compound, symmetry, system, theory, result
Li₄OBr₂, I4/mmm, (110) in-plane biaxial strain of -1%, AM05, elastic strain energy 0.721 meV per atom; direction-averaged in-plane stress σip (positive for tension) -0.834 GPa
CBrN, Pmmn, "under biaxial strain of +1.6% in the (010) plane, other dimensions fixed", rVV10, elastic strain energy 1.674 meV per atom; direction-averaged in-plane stress σip (positive for tension) 0.731 GPa
Pb2HgS2Cl2, C2/m, +1% biaxial strain in the (001) plane, SevenNet-l3i5 (machine-learned potential), elastic strain energy 0.772 meV per atom; direction-averaged in-plane stress σip (positive for tension) 0.375 GPa
Al₅NiMn₄, P4/mmm, "under biaxial strain of +2% in the (100) plane, other dimensions fixed", PET-OMat-S (machine-learned potential), elastic strain energy 10.30 meV per atom; direction-averaged in-plane stress σip (positive for tension) 5.994 GPa
InB₃N₂P₂, Pmm2, (010) in-plane biaxial strain of -3%, rev-vdW-DF2, elastic strain energy 49.37 meV per atom; direction-averaged in-plane stress σip (positive for tension) -19.88 GPa
Ga4SbAs3, Cm, +3% uniaxial strain along [001], MACE-MPA-0 (machine-learned potential), "elastic strain energy 5.403 meV per atom; uniaxial stress (+ tensile, − compressive) 2.284 GPa"
Ba2AgSbO6, I4/m, +2.4% uniaxial strain along [001], r²SCAN, "elastic strain energy 1.951 meV per atom; uniaxial stress (+ tensile, − compressive) 1.781 GPa"
L12 Ni₃Pt, -, -1.5% uniaxial deformation along [110], PET-OMat-S (machine-learned potential), "elastic strain energy 2.233 meV per atom; uniaxial stress (+ tensile, − compressive) -4.027 GPa"